compound	space group	case	method	remark	E_b(solute–vacancy), with E_b > 0 for attraction [eV]
IrAl	Pm-3m	K migration by the vacancy mechanism, on Ir's site, paired with a vacancy of Ir	r²SCAN	not checked against measurements; the ideal crystal is unstable in this method	0.07